Q: What does r2SCAN give for an O atom (bonded to 2 In and 2 Ga at 1.92 to 2.38 Å) in amorphous phase of InGaZnO4 (270 K/ps quench) (defect-free, quenched sample 5) (remark: such values missed their lab check; a learned potential made the glass)?
A: The ¹⁷O quadrupolar coupling constant C_Q is -2.37 MHz and the ηQ is 0.48.